Computed values

Within EAM (force field), Ti₃Ag in Pm3̄n (-2% (001) biaxial strain) is found to have a total energy per atom referenced to zero strain of 10.34 meV atom⁻¹ and an average of the two in-plane principal stresses (tension taken as positive) of -4.691 GPa.

ZrSiC₂ in P3m1 (+2.4% (0001) biaxial strain, out-of-plane dimension fixed) was studied in DFT-r2SCAN, where its total energy per atom referenced to zero strain equals 16.55 meV atom⁻¹ and its average of the two in-plane principal stresses (tension taken as positive) equals 7.955 GPa.

BaSrAgBi in F-43m (+1.5% biaxial strain in the (111) plane) was studied in PET-OMAD-S (machine-learned potential), where its total energy per atom referenced to zero strain equals 2.583 meV atom⁻¹ and its average of the two in-plane principal stresses (tension taken as positive) equals 0.820 GPa.

Within PET-OMAD-S (machine-learned potential), Hg₂Zn₃SSe₄ in R3m (+3.6% (112̄0) biaxial strain, out-of-plane dimension fixed) is found to have a total energy per atom referenced to zero strain of 24.74 meV atom⁻¹ and an average of the two in-plane principal stresses (tension taken as positive) of 4.218 GPa.

Within PET-OMAD-S (machine-learned potential), Al3PSb2 in P3m1 (+1.6% uniaxial strain along [0001], other dimensions held) is found to have a total energy per atom referenced to zero strain of 2.355 meV atom⁻¹ and an applied uniaxial stress (σ > 0 for tension) of 1.794 GPa.

Cs3AgTe in P63/m (-1.5% uniaxial strain along [0001], other dimensions held) was studied in SevenNet-0 (machine-learned potential), where its total energy per atom referenced to zero strain equals 1.000 meV atom⁻¹ and its applied uniaxial stress (σ > 0 for tension) equals -0.429 GPa.

hexagonal barium bromide in P6̄2m (under uniaxial strain of -3% in the [11̄00] direction) was studied in PET-OMat-S+D3(BJ) (machine-learned potential), where its total energy per atom referenced to zero strain equals 2.974 meV atom⁻¹ and its applied uniaxial stress (σ > 0 for tension) equals -0.933 GPa.

Within rVV10, α-PbO in P4/nmm (+3% biaxial strain in the (110) plane, other dimensions held) is found to have a total energy per atom referenced to zero strain of 9.812 meV atom⁻¹ and an average of the two in-plane principal stresses (tension taken as positive) of 2.340 GPa.

Within TPSS, Al₄AsSb₃ in P4̄m2 (under uniaxial strain of +2% in the [100] direction) is found to have a total energy per atom referenced to zero strain of 2.791 meV atom⁻¹ and an applied uniaxial stress (σ > 0 for tension) of 1.598 GPa.

GaNbO4 in C2/m (+1.5% biaxial strain in the (001) plane) was studied in r2SCAN+D3(BJ)-ATM, where its total energy per atom referenced to zero strain equals 6.084 meV atom⁻¹ and its average of the two in-plane principal stresses (tension taken as positive) equals 5.109 GPa.

Within DFT (LDA), germanium disulfide (GeS₂) in I4̄2d (+3% (001) biaxial strain) (remark: doubtful: it relaxed to a cell whose proportions differ from the given one's by over 8%) is found to have a total energy per atom referenced to zero strain of 0.994 meV atom⁻¹ and an average of the two in-plane principal stresses (tension taken as positive) of 0.314 GPa.

MgCdZn3S5 in R3m (+2% biaxial strain in the (0001) plane, other dimensions held) was studied in DFT-PBEsol, where its total energy per atom referenced to zero strain equals 7.885 meV atom⁻¹ and its average of the two in-plane principal stresses (tension taken as positive) equals 2.900 GPa.

Within PBEsol+D3, cubic BAs in F-43m (+3% uniaxial strain along [001]) is found to have a total energy per atom referenced to zero strain of 8.969 meV atom⁻¹ and an applied uniaxial stress (σ > 0 for tension) of 6.976 GPa.

ScInSb2S6 in R3m (+1.5% biaxial strain in the (0001) plane) was studied in r2SCAN+rVV10, where its total energy per atom referenced to zero strain equals 4.186 meV atom⁻¹ and its average of the two in-plane principal stresses (tension taken as positive) equals 1.899 GPa.

Within DFT-HSE06, Mn3Si in Fm-3m (-3.6% uniaxial strain along [001]) (remark: doubtful) is found to have a total energy per atom referenced to zero strain of 3.273 meV atom⁻¹ and an applied uniaxial stress (σ > 0 for tension) of -3.618 GPa.

InSbS₄ in P2/m (-1.5% strain along [010], no Poisson relaxation) was studied in MACE-MPA-0+D3(BJ) (machine-learned potential) (remark: doubtful: it relaxed to a cell whose proportions differ from the given one's by over 8%), where its total energy per atom referenced to zero strain equals 1.977 meV atom⁻¹ and its applied uniaxial stress (σ > 0 for tension) equals -1.978 GPa.

Within DFT-PBEsol, CeFeGe₃ in I4mm (+2% strain along [001], no Poisson relaxation) is found to have a total energy per atom referenced to zero strain of 3.746 meV atom⁻¹ and an applied uniaxial stress (σ > 0 for tension) of 3.464 GPa.

InAlSb₂ in P4̄m2 (-1% (001) biaxial strain) was studied in PET-OMAD-S (machine-learned potential), where its total energy per atom referenced to zero strain equals 1.235 meV atom⁻¹ and its average of the two in-plane principal stresses (tension taken as positive) equals -0.618 GPa.

Within PET-MAD-S 1.6 (machine-learned potential), Zn₂Sn₂As₃Sb in C2 (-2.4% (001) biaxial strain, out-of-plane dimension fixed) is found to have a total energy per atom referenced to zero strain of 13.14 meV atom⁻¹ and an average of the two in-plane principal stresses (tension taken as positive) of -3.454 GPa.

Within DFT-r2SCAN, MgZnO₂ in P4̄m2 (-1% (001) biaxial strain) is found to have a total energy per atom referenced to zero strain of 0.856 meV atom⁻¹ and an average of the two in-plane principal stresses (tension taken as positive) of -1.151 GPa.

Pb₅SnTe₆ in C2/m (+2.25% (100) biaxial strain, out-of-plane dimension fixed) was studied in DFT-r2SCAN, where its total energy per atom referenced to zero strain equals 9.841 meV atom⁻¹ and its average of the two in-plane principal stresses (tension taken as positive) equals 1.937 GPa.

Within DFT-PBEsol, tetragonal BaPbO3 in I4/mcm (+2% biaxial strain in the (100) plane) is found to have a total energy per atom referenced to zero strain of 7.095 meV atom⁻¹ and an average of the two in-plane principal stresses (tension taken as positive) of 3.504 GPa.

Within rigid-ion Morse (force field), Ruddlesden-Popper barium orthostannate (under uniaxial strain of +3% in the [100] direction) is found to have a total energy per atom referenced to zero strain of 6.636 meV atom⁻¹ and an applied uniaxial stress (σ > 0 for tension) of 4.187 GPa.

lithium oxide (Li₂O) in Fm3̄m (+1.6% (110) biaxial strain) was studied in r2SCAN+D3(BJ)-ATM, where its total energy per atom referenced to zero strain equals 2.601 meV atom⁻¹ and its average of the two in-plane principal stresses (tension taken as positive) equals 3.233 GPa.